DFT results

formula  symmetry  case  method  result
(101) Ga4 Hf1 V2 surface  I4/mmm, #139  12.0 Å thin film  DFT-PBEsol  surface energy γ 1.73 J m-2
Ca2Pd4Ge3Si  C222  Hf substituting for Ca, 1 in 6  PET-OMat-S (machine-learned potential)  energy of substitution 1.24 eV
Al1 As2 In5 N4  P3m1, #156  neutral As monovacancy (next to 4 In), 36-atom simulation cell  DFT-r2SCAN  average DOS within approximately ±0.4 eV of the Fermi level 0.130 states/eV per atom
S2 Sn1 Te2 Zr1  P3m1, #156  -  DFT (LDA)  average DOS within approximately ±0.4 eV of the Fermi level 0.382 states/eV per atom
TiNb2Ru4Al  R-3m  neutral Ru vacancy (next to 3 Al, 4 Nb and 1 Ti), 32-atom cell, from the pure elements  DFT-PBEsol  defect formation enthalpy ΔHf 1.79 eV
Co1 Ir7  Fm3̄m, #225  substitutional Pd impurity at the Co site, 1 out of 4  DFT-r2SCAN  average DOS within approximately ±0.4 eV of the Fermi level 0.926 states/eV per atom; spin polarization near the Fermi level 1.85 %; maximum local spin moment 2.247 μ_B
InSiS3  P-31m  sheet, 1 layer  rev-vdW-DF2  formation energy -0.63 eV/atom
(100) Ga2 In2 S5 Se1 surface  C2, #5  4.6 Å thin film  DFT-HSE06  calculated band gap 1.62 eV
Ag1 Cd1 Ga1 Se1 Te2  Cc, #9  -  DFT-PBEsol  formation energy -0.32 eV/atom
(112̄0) P1 Rb1 Zn1 surface  P6̄m2, #187  6.1 Å thin film  DFT-r2SCAN  calculated minimum direct band gap 1.444 eV
Co1 Pt2  Cmcm, #63  -  MEAM (force field)  cell volume per atom 14.1 A^3/atom
KPF₆ (potassium hexafluorophosphate)  R3̄, #148  (112̄0) facet, 7.3 Å thin film  HSE12s  calculated band gap 10.42 eV
Ga1 Rh1 Ti1 V1  F4̄3m, #216  -  DFT-HSE06  maximum local spin moment 2.537 μ_B
PtPd8  I4/mmm  neutral O interstitial, 27-atom cell, Pd-rich  DFT-r2SCAN  defect formation enthalpy ΔHf 1.00 eV
ordered ZnS₀.₂₅Se₀.₇₅  I4̄2m, #121  substitutional Br impurity at the Se site (site 2 of 2), 1 out of 12  mBEEF  calculated largest energy gap near the Fermi level 2.150 eV; calculated electronic gap between occupied and empty levels 0.000 eV
ordered Li₃As₀.₅Sb₀.₅  P6̄m2, #187  -  DFT-r2SCAN  harmonic average of the effective mass of holes over crystal directions 0.438 m_e
Cu3 In2 Pd3  Pmmm, #47  substitutional Ge impurity at the In site, 1 out of 8  DFT-PBEsol  energy of substitution 0.28 eV
Ti₃N₄ (trititanium tetranitride)  Pnma, #62  -  DFT-r2SCAN  formation energy -1.59 eV/atom
Te4 Ti5  I4/m, #87  substitutional Cr impurity at the Ti site (12-fold site), 1 out of 15  DFT-r2SCAN  a-axis lattice constant 10.12 angstrom; c-axis length 3.801 angstrom; average bond length at the dopant site (12 nearest neighbors) 2.847 angstrom; lattice volume change on a per-atom basis -0.351 %
Cd2 F5 K1  Immm, #71  neutral H in an interstitial position, 32-atom simulation cell  DFT-HSE06  calculated largest energy gap near the Fermi level 4.750 eV; calculated electronic gap between occupied and empty levels 0.000 eV
CdI2-type hafnium(IV) telluride  -  substitutional Ru impurity at the Hf site, 1 out of 9  rVV10  average DOS within approximately ±0.4 eV of the Fermi level 0.362 states/eV per atom
6R-TaS2  R3m  Cd substituting for Ta (site 2 of 2), 1 in 8  optB88-vdW  energy of substitution 4.27 eV
Mn1 Pt7  I4/mmm, #139  -  DFT-r2SCAN  average DOS within approximately ±0.4 eV of the Fermi level 0.995 states/eV per atom; maximum local spin moment 4.280 μ_B
Ta3 W1  R3̄m, #166  neutral antisite Ta on the W sublattice, 32-atom simulation cell, W-rich chemical potentials  DFT-PBEsol  defect formation enthalpy ΔHf 0.13 eV